Simulation summary

crystal & symmetry & system & functional & remark & result \\
\hline
HfZrO4 & P21 & Re on Zr's site, an ordered alloy & HSE06 & - & PL band width W(300 K) for hole capture by the 0 state 0.74 eV \\
molybdenum deposition on the (111) face of molybdenum via thermal ALD half-cycles of Mo(N(CH3)2)4 and H2O & - & doses: 10 Pa for 2 s then 100 Pa for 10 s, with 5 s purges & a mean-field microkinetic model on r²SCAN+rVV10//rev-vdW-DF2 (worse than guessing on published processes) & this model missed its lab check; the model has no sink for the precursor's carbon, so any that stays limits growth; no sign that the precursor is stable; saturation is unsure, as dense layers rebuild the surface & maximum deposition temperature within the ALD window, scanned from 50 to 400 °C 400 °C \\
gas-phase ligand exchange Ir(acac)(cod) + Al(CH3)2Cl → Ir(cod)Cl + Al(acac)(CH3)2 & - & acac: acetylacetonate, cod: 1,5-cyclooctadiene & transition-state theory with Eckart tunneling on ωB97M-V//ωB97X-D3(BJ) & not checked against measurements; in ωB97M-V at 300 °C it's limited by collisions, so only an upper bound; one step's saddle wasn't found in DFT; overstated, as the saddle lies below the reactants; the pair may be trapped as a complex & log10 of the reaction efficiency k/k_coll at 100 °C in the high-pressure limit 0.0; log10 of the reaction efficiency k/k_coll at 200 °C in the high-pressure limit 0.0; log10 of the reaction efficiency k/k_coll at 300 °C in the high-pressure limit -0.2; log10 of the reaction efficiency k/k_coll at 400 °C in the high-pressure limit -0.8 \\
CHCHCCHCCH* dissociation to CHCCHCCHC* + H* at the (100) surface of rhodium & - & - & rev-vdW-DF2 & - & breaking C-H bond distance at the TS 1.57 angstrom; imaginary frequency of the transition state (magnitude, rigid slab) 771 cm^-1; net atomic Bader charges summed over the adsorbate in the transition state -0.83 e; ZPE(TS) − ZPE(reactant state) -0.13 eV \\